DFT results

Crystal  Symmetry  System  Functional  Calculated smallest direct gap [eV]
Al2NP  P3m1  (11-20) surface, 7.0 Å film  DFT-LDA  1.570
CuPt-ordered In2PAs  R3m  -  hybrid DFT (HSE06)  0.808